Computed values

crystal & symmetry & functional & ΔH$_{f}$ [eV/atom] \\
\hline
Be$_{2}$B$_{3}$C$_{2}$N$_{7}$ & #1 & rev-vdW-DF2 & -0.85 \\
Li5Pd4As & P4/m & r²SCAN & -0.51 \\